Relaxed structures from a DFT study of these cases:
- W on Zn's site with added H near the interface of amorphous Al2O3 on amorphous InGaZn4O7
- W on Zn's site near the interface of amorphous Al2O3 on amorphous InGaZn4O7

They can include metastable forms and reference structures, such as a clean host or a free molecule. Learned potentials proposed many of the starting structures, and made any amorphous part.

A periodic cell (Al52Ga11In11O155WZn43, charge +1, net moment 1 μB), relaxed in r2SCAN:
273
Lattice="11 0 0 0 11 0 0 0 25.5228" pbc="T T T"
O 2.178 0.331 0.016
Al 3.619 1.36 0.065
Zn 3.557 4.401 0.059
Zn 0.544 1.323 0.211
O 5.519 3.913 0.184
O 8.551 7.742 0.188
Al 10.68 4.573 0.364
Zn 2.224 6.982 0.42
Zn 10.509 7.906 0.419
Zn 5.084 8.649 0.395
Ga 6.646 0.507 0.528
O 7.004 9.737 0.592
In 7.549 5.808 0.665
O 3.211 8.854 0.822
Zn 8.612 2.325 1.431
O 6.012 7.191 1.44
O 2.973 5.591 1.46
O 3.935 1.889 1.723
O 10.409 1.562 1.838
O 6.863 1.381 2.137
O 7.752 4.006 2.08
O 0.878 7.588 2.061
In 7.733 8.447 2.127
O 10.837 4.468 2.161
In 5.69 3.204 2.272
Zn 4.447 6.523 2.373
Zn 1.344 5.689 2.613
O 8.737 6.629 2.627
Zn 2.332 8.887 2.662
Zn 10.688 10.894 2.794
O 9.511 9.369 2.946
Ga 3.015 0.947 3.047
O 1.64 10.675 3.046
Zn 0.324 2.767 3.169
O 4.861 4.882 3.321
Zn 10.443 7.653 3.458
O 3.774 7.883 3.639
In 8.951 4.811 3.658
O 6.917 9.575 3.651
Zn 6.276 0.611 3.842
O 2.137 2.418 3.834
O 4.374 10.98 3.815
O 5.428 2.518 4.391
Zn 5.226 8.962 4.432
O 1.936 5.412 4.479
In 3.443 3.822 4.645
Ga 8.609 10 4.603
O 10.188 3.331 4.725
O 10.232 0.147 4.788
Zn 5.69 5.787 4.823
O 0.913 8.316 4.752
O 9.967 6.236 5.098
Zn 2.591 7.258 5.086
Zn 0.966 10.268 5.202
O 7.522 5.035 5.251
O 7.614 0.423 5.358
O 6.302 7.398 5.592
Zn 4.239 0.55 5.682
Zn 9.377 1.593 5.843
In 0.392 4.752 5.804
O 8.886 8.601 5.776
Ga 8.075 6.842 5.903
O 4.612 4.69 6.105
O 2.393 0.241 6.169
In 6.388 3.277 6.163
O 4.977 9.762 6.192
In 10.738 7.834 6.495
O 1.84 3.541 6.768
O 3.206 7.682 6.866
Zn 6.54 10.828 6.885
Zn 1.459 1.635 6.989
O 5.293 1.494 7.06
O 8.15 2.498 7.075
Zn 5.263 8.155 7.231
O 0.716 9.454 7.253
Zn 2.774 9.592 7.368
O 10.642 1.493 7.547
O 0.586 6.131 7.481
O 8.709 6.865 7.718
Zn 4.666 5.135 7.995
O 6.236 4.053 8.219
Zn 2.348 6.72 8.278
Zn 9.645 2.912 8.447
O 6.663 9.681 8.429
Zn 10.867 10.736 8.379
O 5.588 6.791 8.546
Zn 4.088 1.144 8.586
Ga 1.973 3.733 8.642
Zn 6.938 2.299 8.683
Zn 7.285 5.625 8.86
O 3.836 10.24 8.874
Zn 10.276 5.744 8.983
In 8.233 8.505 8.99
O 2.418 2.003 9.094
O 3.16 4.997 9.226
O 8.815 4.513 9.304
O 0.371 3.969 9.472
O 9.416 10.099 9.564
O 5.62 1.407 9.847
O 1.072 10.546 9.896
O 8.521 2.062 9.965
O 2.524 7.549 9.963
Zn 5.785 10.342 10.116
O 7.555 7.145 10.412
O 10.522 7.083 10.376
Zn 5.53 7.439 10.358
In 2.856 9.541 10.61
Ga 8.723 0.442 10.783
In 1.372 1.311 10.903
Ga 8.486 3.654 11.027
Ga 1.183 7.182 11.147
Zn 10.696 9.692 11.167
Ga 5.552 2.463 11.311
O 6.708 3.917 11.323
Zn 3.564 5.196 11.253
O 4.828 9.027 11.3
Zn 0.436 4.417 11.393
O 7.282 10.575 11.393
O 10.298 0.668 11.725
Zn 8.992 7.034 11.738
O 2.864 0.23 11.901
O 9.608 4.843 11.873
O 5.02 6.302 11.866
O 1.22 8.773 12.031
O 4.146 3.456 12.054
O 1.786 5.691 12.124
O 0.846 2.761 12.267
Zn 6.545 5.402 12.648
O 9.426 8.828 12.589
O 5.298 1.322 12.784
O 8.416 2.311 12.9
Zn 4.771 7.909 12.999
Zn 7.698 9.668 13.009
Ga 10.216 2.043 13.175
Al 3.868 0.37 13.279
O 8.06 6.341 13.555
Zn 0.056 8.649 13.648
Zn 9.678 5.295 13.79
W 4.668 3.078 13.925
O 3.056 7.485 13.895
Al 2.045 6.015 14.019
O 0.209 6.715 14.137
O 6.428 8.481 14.084
Ga 7.071 2.027 14.239
Zn 1.64 2.699 14.174
O 0.299 1.185 14.339
O 3.347 1.684 14.335
O 2.909 4.374 14.268
O 5.805 4.618 14.27
O 4.188 9.956 14.343
O 10.512 3.716 14.408
O 7.207 10.861 14.618
Al 7.616 7.399 14.944
O 1.274 9.604 14.862
Al 2.868 8.846 14.986
Al 5.782 9.892 15.263
Al 0.399 10.994 15.558
O 9.111 7.854 15.81
O 8.044 1.898 15.895
O 1.709 5.904 15.877
O 4.617 3.265 16.043
Al 5.897 4.981 16.035
Al 0.139 6.77 15.966
O 9.747 10.411 15.968
Al 8.187 0.193 16.087
Al 10.816 3.861 16.121
O 4.3 5.767 16.118
O 1.532 3.25 16.237
Al 2.97 4.483 16.159
O 6.791 6.533 16.205
O 5.334 0.223 16.561
O 10.087 5.481 16.551
O 3.186 8.374 16.637
O 6.364 8.986 16.689
O 7.407 4.26 16.898
Al 9.772 8.967 16.998
O 0.924 0.565 17.053
Al 4.874 1.847 17.102
O 0.362 8.183 17.071
O 9.939 2.996 17.301
Al 1.629 2.024 17.542
Al 8.029 2.653 17.525
Al 3.566 6.506 17.541
Al 8.584 5.413 17.554
Al 6.435 7.53 17.805
O 7.742 10.962 17.791
O 3.315 1.583 17.925
Al 1.927 8.653 17.873
O 3.061 4.731 17.958
Al 6.071 10.289 18
O 6.195 2.431 18.179
O 5.079 6.573 18.496
O 7.809 6.657 18.553
O 2.428 7.202 18.68
O 9.524 9.445 18.688
O 2.242 10.065 18.843
O 1.131 2.943 18.96
O 8.817 1.92 19.064
Al 10.23 3.107 19.128
O 9.15 4.596 19.106
O 5.954 8.856 19.083
O 5.109 0.198 19.334
Al 8.951 0.158 19.26
Al 3.344 0.391 19.255
Al 2.516 4.186 19.529
Al 5.768 3.117 19.733
O 3.967 3.112 20.119
O 6.478 4.713 20.08
O 1.132 5.307 20.094
Al 5.21 5.94 20.138
Al 10.019 8.522 20.091
Al 8.185 5.654 20.172
O 0.747 8.432 20.155
O 10.687 0.275 20.28
Al 2.018 6.972 20.38
Al 1.198 10.169 20.435
O 9.345 7.012 20.488
Al 5.037 8.657 20.593
O 7.774 10.822 20.582
O 3.578 5.584 20.662
O 2.463 0.447 20.8
Al 6.123 0.362 20.885
O 10.529 3.05 20.961
O 3.313 8.344 21.011
O 5.941 2.09 21.161
O 5.871 7.183 21.216
Al 0.567 4.38 21.454
Al 10.749 1.447 21.689
O 9.539 9.204 21.672
O 5.301 10.004 21.671
Al 4.287 2.635 21.86
O 8.377 5.564 22.044
O 2.185 3.775 22.056
O 1.833 6.65 22.173
Al 9.037 7.308 22.218
Al 8.416 10.496 22.255
O 0.968 10.078 22.371
O 9.243 1.142 22.549
Al 3.287 5.339 22.536
Al 2.364 0.329 22.596
O 3.981 1.153 22.78
O 4.72 4.092 22.825
Al 2.98 8.079 22.787
O 6.843 0.331 23.016
O 1.077 1.624 22.951
O 10.783 4.823 22.991
O 7.639 7.955 23.025
Al 5.98 7.234 23.108
O 4.217 6.831 23.182
O 10.445 7.506 23.305
O 7.55 3.388 23.41
Al 8.952 4.589 23.36
Al 10.629 9.327 23.39
Al 5.074 10.578 23.406
O 3.264 9.857 23.517
Al 7.903 1.671 23.571
Al 0.824 6.359 23.691
Al 1.652 3.264 23.791
O 8.973 9.957 23.923
Al 6.04 4.225 24.012
O 2.279 5.091 24.109
O 5.755 8.876 24.112
O 6.544 5.886 24.217
O 1.948 7.87 24.265
Al 7.705 8.899 24.574
O 3.041 2.742 24.759
Al 2.129 9.579 25.046
O 5.049 0.423 25.108
O 0.405 3.158 25.128
O 9.068 4.722 25.148
O 0.303 9.555 25.105
O 8.014 1.488 25.298
O 0.331 6.139 25.444

A periodic cell (Al52Ga11In11O155WZn43, charge +1, net moment 1 μB), relaxed in r2SCAN:
273
Lattice="11 0 0 0 11 0 0 0 25.5228" pbc="T T T"
Al 3.612 1.362 0.048
Zn 3.555 4.4 0.055
Zn 0.541 1.333 0.216
O 5.509 3.909 0.172
O 8.545 7.753 0.178
Al 10.67 4.579 0.356
Zn 2.22 6.982 0.408
Zn 10.498 7.901 0.44
Zn 5.075 8.641 0.401
Ga 6.628 0.502 0.522
O 6.988 9.731 0.6
In 7.544 5.81 0.678
O 3.196 8.853 0.804
Zn 8.608 2.306 1.426
O 2.979 5.597 1.448
O 6.002 7.197 1.438
O 3.937 1.881 1.706
O 10.406 1.543 1.833
O 6.86 1.368 2.128
O 7.737 3.979 2.064
O 10.84 4.462 2.146
O 0.872 7.589 2.072
In 7.736 8.444 2.141
In 5.682 3.188 2.28
Zn 4.457 6.503 2.385
Zn 1.349 5.678 2.599
O 8.7 6.592 2.569
Zn 2.348 8.88 2.653
Zn 10.695 10.888 2.812
Ga 3.041 0.942 3.049
O 9.529 9.342 2.994
O 1.66 10.672 3.038
Zn 0.331 2.763 3.166
O 4.87 4.863 3.332
Zn 10.479 7.647 3.492
In 8.945 4.797 3.629
O 3.792 7.886 3.628
O 6.951 9.558 3.694
Zn 6.332 0.58 3.83
O 2.147 2.408 3.829
O 4.411 10.954 3.783
O 5.42 2.47 4.424
Zn 5.219 8.984 4.434
O 1.938 5.436 4.465
O 10.191 3.342 4.713
In 3.431 3.832 4.676
Ga 8.658 9.986 4.653
O 10.292 0.142 4.816
Zn 5.734 5.778 4.822
O 0.963 8.365 4.79
O 9.95 6.322 5.051
Zn 2.622 7.253 5.083
Zn 1.073 10.317 5.165
O 7.554 5.007 5.252
O 7.664 0.428 5.362
Zn 4.341 0.637 5.632
O 6.368 7.394 5.586
In 0.367 4.802 5.777
Zn 9.423 1.596 5.863
Ga 8.144 6.835 5.903
O 8.915 8.655 5.924
O 2.488 0.291 6.131
O 4.662 4.679 6.101
In 6.448 3.269 6.165
O 4.974 9.774 6.217
In 10.818 7.946 6.538
O 1.87 3.576 6.698
O 3.291 7.674 6.844
Zn 1.471 1.674 6.862
Zn 6.603 10.788 6.881
O 5.422 1.472 7.078
O 8.212 2.495 7.114
Zn 5.346 8.116 7.213
Zn 2.951 9.623 7.29
O 0.878 9.478 7.398
O 0.598 6.175 7.453
O 10.721 1.486 7.578
O 8.692 6.768 7.734
Zn 4.693 5.135 7.972
O 6.248 4.026 8.242
Zn 2.362 6.786 8.246
O 6.707 9.633 8.421
Zn 4.203 1.164 8.549
Zn 9.703 2.886 8.485
Zn 0.025 10.784 8.501
Ga 1.996 3.802 8.554
O 5.602 6.767 8.572
Zn 6.985 2.29 8.705
Zn 7.309 5.59 8.831
Zn 10.277 5.724 8.925
O 3.865 10.278 8.924
O 2.604 2.125 9.03
In 8.285 8.448 8.975
O 3.159 5.072 9.176
O 8.834 4.472 9.355
O 0.426 3.985 9.465
O 9.47 10.06 9.577
O 5.667 1.415 9.918
O 8.57 2.026 10.032
O 2.493 7.574 9.959
Zn 5.689 10.235 10.058
O 1.104 10.795 10.154
O 10.502 7.105 10.29
O 7.555 7.104 10.418
Zn 5.562 7.319 10.416
In 2.845 9.546 10.63
Ga 8.56 0.321 10.689
In 1.903 1.543 10.904
Ga 8.483 3.662 11.06
Ga 1.131 7.194 11.106
Zn 3.503 5.248 11.157
Zn 10.705 9.744 11.232
Ga 5.482 2.518 11.318
O 4.779 8.876 11.287
O 6.686 3.906 11.386
Zn 0.412 4.395 11.393
O 7.127 10.488 11.378
Zn 9.009 6.946 11.687
O 3.375 0.327 11.759
O 3.909 3.373 11.862
O 9.605 4.917 11.884
O 9.823 0.293 12.027
O 4.996 6.167 12.008
O 1.204 8.776 12.039
O 1.733 5.722 12.129
O 0.68 2.619 12.175
Zn 6.554 5.316 12.749
O 9.384 8.629 12.658
O 8.477 2.547 12.912
Ga 10.151 1.78 13.006
Zn 4.78 7.881 13.004
Zn 7.75 9.639 12.978
O 5.544 1.654 13.164
Al 4.051 0.481 13.329
O 7.992 6.223 13.669
Zn 0.026 8.627 13.672
Zn 9.68 5.307 13.814
W 4.281 3.272 13.878
O 3.054 7.537 13.908
Al 1.999 6.106 14.045
O 3.11 1.735 14.116
Ga 7.169 2.196 14.14
O 6.411 8.46 14.091
Zn 1.36 2.747 14.206
O 2.714 4.427 14.26
O 0.248 6.733 14.257
O 4.218 10.036 14.346
O 0.093 1.234 14.427
O 6.144 3.972 14.376
O 10.646 3.869 14.486
O 7.207 10.847 14.571
O 1.261 9.669 14.819
Al 7.608 7.397 14.961
Al 2.865 8.931 14.961
Al 5.817 9.866 15.253
Al 0.335 10.989 15.571
O 7.836 1.938 15.843
O 9.088 7.812 15.86
Al 8.131 0.218 16.045
O 4.368 3.084 15.979
Al 5.999 4.912 16.039
O 4.355 5.588 16.04
O 1.849 6.003 16.001
O 9.683 10.408 15.969
Al 0.217 6.764 16.076
Al 10.783 3.858 16.207
Al 2.946 4.387 16.212
O 6.716 6.529 16.169
O 1.488 3.233 16.298
O 5.319 0.203 16.558
O 3.206 8.422 16.6
O 10.18 5.491 16.712
O 6.463 9.011 16.686
O 7.452 4.278 16.951
Al 9.734 8.966 17.004
O 0.877 0.542 17.065
Al 4.787 1.798 17.116
O 0.365 8.251 17.07
O 9.839 2.946 17.305
Al 3.504 6.472 17.419
Al 1.585 1.986 17.592
Al 7.956 2.623 17.553
Al 8.637 5.412 17.635
O 7.725 0.08 17.775
Al 6.409 7.524 17.778
Al 1.952 8.676 17.861
O 3.261 1.543 17.974
O 3.073 4.7 17.972
Al 6.083 10.307 18.006
O 6.11 2.476 18.136
O 5.027 6.57 18.41
O 7.775 6.654 18.545
O 2.415 7.194 18.628
O 9.463 9.459 18.684
O 2.248 10.063 18.858
O 1.068 2.948 18.967
O 5.908 8.854 19.046
O 8.74 1.954 19.128
Al 10.175 3.102 19.169
O 9.148 4.61 19.173
O 5.121 0.218 19.342
Al 8.933 0.183 19.274
Al 3.349 0.372 19.303
Al 2.498 4.194 19.549
Al 5.721 3.126 19.724
O 6.435 4.724 20.049
O 3.932 3.099 20.128
O 1.103 5.316 20.077
Al 5.168 5.958 20.068
O 0.718 8.436 20.131
Al 9.987 8.536 20.084
Al 8.132 5.669 20.199
O 10.668 0.29 20.264
Al 2.001 6.976 20.344
Al 1.177 10.167 20.441
O 9.294 7.035 20.48
O 3.551 5.584 20.63
Al 5.016 8.661 20.575
O 7.754 10.806 20.575
O 2.439 0.442 20.816
Al 6.122 0.374 20.927
O 10.506 3.053 20.987
O 3.289 8.346 20.981
O 5.93 2.11 21.151
O 5.851 7.178 21.17
Al 0.54 4.4 21.449
Al 10.739 1.446 21.7
O 9.532 9.216 21.668
O 5.275 9.998 21.661
Al 4.28 2.638 21.868
O 2.159 3.791 22.038
O 8.347 5.579 22.05
O 1.814 6.657 22.148
Al 9.02 7.322 22.216
Al 8.4 10.489 22.253
O 0.939 10.089 22.369
O 9.225 1.135 22.541
Al 3.27 5.346 22.519
Al 2.345 0.333 22.61
O 3.972 1.151 22.772
O 4.704 4.102 22.815
Al 2.958 8.08 22.764
O 1.067 1.632 22.948
O 6.817 0.344 22.973
O 10.759 4.847 22.982
O 7.614 7.978 23.001
O 4.203 6.841 23.146
Al 5.964 7.236 23.088
O 10.427 7.514 23.296
O 7.536 3.395 23.399
Al 8.934 4.6 23.36
Al 10.608 9.331 23.399
Al 5.051 10.563 23.403
O 3.244 9.853 23.497
Al 7.884 1.677 23.559
Al 0.809 6.37 23.681
Al 1.642 3.275 23.784
O 8.948 9.962 23.921
Al 6.027 4.237 24.009
O 2.268 5.099 24.093
O 5.737 8.879 24.108
O 6.529 5.899 24.206
O 1.934 7.869 24.247
Al 7.686 8.896 24.577
O 3.033 2.748 24.744
Al 2.113 9.575 25.036
O 5.038 0.419 25.09
O 0.394 3.165 25.114
O 9.057 4.73 25.141
O 0.289 9.548 25.105
O 7.991 1.481 25.281
O 0.326 6.146 25.437
O 2.168 0.335 25.496

A periodic cell (Al52Ga11In11O155WZn43, charge +3, net moment 1 μB), relaxed in r2SCAN:
273
Lattice="11 0 0 0 11 0 0 0 25.5228" pbc="T T T"
O 2.161 0.33 0.03
Al 3.604 1.356 0.09
Zn 3.558 4.408 0.062
Zn 0.538 1.336 0.219
O 5.529 3.941 0.177
O 8.52 7.719 0.179
Al 10.664 4.575 0.377
Zn 2.21 6.983 0.417
Zn 10.479 7.9 0.418
Zn 5.069 8.649 0.408
Ga 6.632 0.498 0.532
In 7.509 5.796 0.648
O 6.975 9.725 0.599
O 3.192 8.849 0.813
Zn 8.602 2.333 1.411
O 6.007 7.188 1.441
O 2.969 5.598 1.461
O 3.919 1.906 1.747
O 10.403 1.588 1.846
O 6.849 1.398 2.127
O 7.751 4.015 2.078
O 0.875 7.602 2.058
In 7.724 8.45 2.132
O 10.827 4.481 2.178
In 5.691 3.214 2.261
Zn 4.436 6.54 2.372
Zn 1.339 5.706 2.605
O 8.742 6.659 2.65
Zn 2.329 8.903 2.647
Zn 10.698 10.914 2.779
O 9.515 9.399 2.936
Ga 3.028 0.968 3.09
O 1.654 10.698 3.056
Zn 0.326 2.777 3.183
O 4.879 4.892 3.302
Zn 10.447 7.684 3.442
In 8.972 4.824 3.635
O 3.796 7.925 3.626
O 6.931 9.614 3.647
Zn 6.291 0.634 3.833
O 4.388 0.01 3.865
O 2.13 2.424 3.908
O 5.411 2.53 4.428
Zn 5.215 9.048 4.417
O 1.955 5.452 4.47
In 3.467 3.865 4.628
Ga 8.63 10.048 4.58
O 0.944 8.37 4.736
O 10.276 0.187 4.785
O 10.215 3.371 4.757
Zn 5.736 5.809 4.78
O 9.98 6.306 5.083
Zn 2.613 7.298 5.063
O 7.557 5.051 5.24
Zn 1.036 10.313 5.155
O 7.642 0.481 5.332
O 6.353 7.431 5.527
Zn 4.308 0.643 5.736
Zn 9.371 1.618 5.825
In 0.409 4.831 5.791
Ga 8.136 6.897 5.821
O 8.916 8.681 5.789
O 4.632 4.751 6.08
O 2.442 0.294 6.153
In 6.418 3.322 6.153
O 5.05 9.826 6.227
In 10.785 7.938 6.47
Zn 1.409 1.734 6.697
O 1.841 3.601 6.789
O 3.254 7.764 6.825
Zn 6.604 10.91 6.899
O 8.141 2.484 7.097
Zn 5.275 8.136 7.116
O 5.327 1.566 7.167
O 0.809 9.491 7.312
O 0.639 6.228 7.44
Zn 2.872 9.685 7.381
O 10.706 1.525 7.534
O 8.733 6.919 7.654
Zn 4.669 5.175 7.965
O 6.264 4.134 8.187
Zn 2.396 6.818 8.238
Zn 9.654 2.934 8.358
Zn 0.031 10.815 8.423
O 5.607 6.858 8.5
O 6.831 9.859 8.486
Zn 7.31 5.741 8.647
Zn 6.852 2.363 8.71
Ga 1.976 3.769 8.655
Zn 4.15 1.302 8.755
Zn 10.361 5.838 8.92
In 8.323 8.551 8.906
O 3.884 10.367 8.925
O 8.859 4.632 9.1
O 3.152 5.099 9.179
O 2.533 2.167 9.32
O 0.376 4.066 9.474
O 9.511 10.116 9.59
O 2.556 7.696 9.915
O 5.725 1.446 10.024
O 8.574 2.169 9.969
Zn 5.783 10.401 10.04
O 1.131 10.658 10.026
O 10.508 7.173 10.332
Zn 5.611 7.468 10.327
O 7.605 7.229 10.354
Ga 8.804 0.477 10.643
In 2.934 9.643 10.666
Ga 8.517 3.929 10.76
In 1.49 1.42 11.013
Ga 1.188 7.285 11.033
Zn 3.629 5.239 11.127
O 6.809 3.792 11.347
O 4.927 9.065 11.276
Zn 10.751 9.784 11.256
Zn 0.459 4.471 11.391
O 7.265 10.973 11.524
Ga 6.521 1.926 11.65
Zn 8.974 7.109 11.721
O 10.238 0.705 11.764
O 9.611 4.922 11.838
O 5.098 6.298 11.845
O 3.023 0.334 11.987
O 1.802 5.801 12.022
O 1.233 8.783 12.083
O 0.687 2.801 12.309
O 4.032 3.69 12.281
Zn 6.567 5.29 12.611
O 9.405 8.876 12.631
Zn 4.842 7.936 12.935
Zn 7.71 9.783 13.031
O 5.427 1.601 13.147
O 8.12 2.094 13.053
Ga 9.994 1.997 13.175
Al 3.932 0.551 13.431
O 8.023 6.377 13.546
Zn 0.038 8.593 13.67
Zn 9.584 5.292 13.785
Al 2.049 6.122 13.838
O 3.154 7.512 13.904
W 4.391 3.369 14.012
Zn 1.418 2.622 14.15
O 6.42 8.523 14.062
O 6.247 4.157 14.182
O 0.307 6.639 14.249
O 2.555 4.445 14.263
O 0.07 1.152 14.383
O 3.173 1.84 14.384
O 10.216 3.636 14.414
O 4.192 10.049 14.392
Ga 6.994 1.853 14.515
O 7.147 10.85 14.736
O 1.26 9.585 14.858
Al 7.515 7.375 14.976
Al 2.887 8.9 14.973
Al 5.769 9.799 15.337
O 5.48 2.304 15.541
Al 0.312 10.925 15.558
O 4.401 4.456 15.838
Al 6.178 4.699 15.912
O 9.017 7.637 15.923
O 8.14 1.793 16
O 6.429 6.433 16.006
O 9.697 10.243 15.979
Al 10.627 3.695 16.101
O 2.02 6.15 16.072
Al 0.294 6.713 16.065
Al 8.187 0.078 16.195
O 1.369 3.217 16.224
Al 2.651 4.468 16.17
O 10.287 5.388 16.637
O 3.209 8.393 16.637
O 6.575 8.863 16.665
O 5.248 10.918 16.718
O 7.621 4.232 16.862
O 0.903 0.53 17.014
Al 9.694 8.819 17.041
Al 4.981 1.615 17.09
O 0.353 8.178 17.079
O 9.916 2.913 17.412
Al 1.612 1.972 17.546
Al 3.311 6.522 17.521
Al 8.05 2.583 17.61
Al 8.764 5.362 17.634
Al 6.344 7.379 17.694
O 3.35 1.588 17.84
O 2.944 4.746 17.912
Al 1.914 8.74 17.865
O 7.7 10.936 17.882
O 6.19 2.449 18.144
Al 6.089 10.148 18.1
O 4.948 6.399 18.265
O 7.754 6.566 18.431
O 2.347 7.281 18.71
O 9.496 9.419 18.696
O 2.228 10.122 18.852
O 1.149 2.894 18.971
O 5.773 8.684 19.017
O 8.771 1.903 19.173
Al 10.235 3.055 19.216
O 9.19 4.587 19.195
Al 8.935 0.134 19.331
Al 3.359 0.433 19.275
O 5.124 0.166 19.375
Al 2.49 4.179 19.537
Al 5.741 3.096 19.719
O 6.436 4.711 20.017
Al 5.146 5.926 20.016
O 3.94 3.085 20.082
O 1.088 5.291 20.092
Al 9.983 8.535 20.12
Al 8.121 5.634 20.189
O 0.705 8.442 20.191
O 10.664 0.264 20.284
Al 1.95 6.982 20.401
O 9.196 7.065 20.45
Al 1.187 10.177 20.457
O 3.533 5.571 20.596
Al 4.963 8.633 20.606
O 7.733 10.75 20.608
O 2.449 0.467 20.812
Al 6.109 0.355 20.971
O 10.557 3.007 21.008
O 3.244 8.348 21.021
O 5.811 7.135 21.148
O 5.918 2.098 21.155
Al 0.566 4.367 21.479
Al 10.75 1.4 21.742
O 9.538 9.205 21.702
O 5.27 9.961 21.687
Al 4.253 2.637 21.856
O 2.198 3.761 22.049
O 8.377 5.548 22.04
O 1.807 6.619 22.174
Al 9 7.3 22.214
Al 8.38 10.458 22.284
O 0.933 10.116 22.38
Al 3.275 5.335 22.525
Al 2.355 0.337 22.615
O 9.22 1.105 22.557
O 3.981 1.145 22.774
O 4.709 4.099 22.799
Al 2.949 8.075 22.798
O 6.801 0.336 22.987
O 1.077 1.628 22.991
O 10.774 4.809 23.005
O 7.592 7.972 22.981
Al 5.95 7.221 23.076
O 4.193 6.832 23.152
O 10.416 7.489 23.294
O 7.539 3.38 23.399
Al 8.944 4.577 23.367
Al 10.598 9.319 23.397
Al 5.039 10.556 23.426
O 3.233 9.856 23.523
Al 7.881 1.664 23.565
Al 0.799 6.348 23.698
Al 1.657 3.267 23.814
O 8.931 9.936 23.946
Al 6.028 4.225 23.99
O 2.274 5.086 24.108
O 5.728 8.861 24.117
O 6.533 5.888 24.18
O 1.916 7.865 24.259
Al 7.662 8.871 24.578
O 3.056 2.741 24.767
O 5.027 0.413 25.121
O 0.276 9.547 25.106
Al 2.1 9.58 25.052
O 0.413 3.171 25.151
O 9.052 4.71 25.155
O 7.993 1.477 25.29
O 0.315 6.139 25.451
